Computed values

A C atom (in a molecule with no bond to the surface; bonded to 3 H and C; one of 3 alike) of intact adsorbed (2,4-dimethylpentadienyl)(ethylcyclopentadienyl)ruthenium on hydroxylated α-cristobalite SiO2(101) (single silanols, 4.9 OH/nm²) (coverage 0.61 × 10¹⁴ cm⁻²) was studied in r2SCAN ΔSCF on r2SCAN+rVV10 geometries (remark: not checked against measurements), where its core-level C 1s binding-energy shift (relative to C bonded to 3 H and C in gaseous Ru(EtCp)(dmpd), C-C 1.50 Å) equals -0.05 eV, its initial-state part of the C 1s shift (relative to C bonded to 3 H and C in gaseous Ru(EtCp)(dmpd), C-C 1.50 Å) equals 0.61 eV and its final-state (screening) part of the C 1s shift (relative to C bonded to 3 H and C in gaseous Ru(EtCp)(dmpd), C-C 1.50 Å) equals -0.66 eV.